Computed values

B3LYP-D4/C-PCM with no outer waters run on water-solvated [Sr(C4H4O6)(H2O)6] complex, dodecahedral, singlet, ligand bound by 2 carboxyl O, protonated at alcohol O ×2; ligand, in any protonation state: L-tartrate finished: length of the bond between Sr and the carboxyl O of the ligand = 2.593 Å, shortest bond distance between strontium and an aqua ligand = 2.613 Å, longest Sr–O(H2O) bond = 2.652 Å